amorphous InGaZnO4 quenched at 3 K/ps, Zn atom (neighbours O at 1.94, 1.96, 2.11, 2.18 and 2.39 Å; nearest metal Ga at 2.87 Å; 2.77 Å from the defect) at interstitial H (charge 0; as H on metal; nearest metals Zn at 1.8 Å, Zn at 1.9 Å, Ga at 2.5 Å, Zn at 2.8 Å and Ga at 3.2 Å) | r2SCAN (remark: a learned potential made the glass; the structure isn't a minimum in HSE06; this form is never the stable one in HSE06) | site-projected s spin magnetisation (PAW sphere) -0.002 electrons | α minus β p-electron population in the atom's PAW sphere -0.002 electrons | d spin density integrated over the atom's PAW sphere 0.000 electrons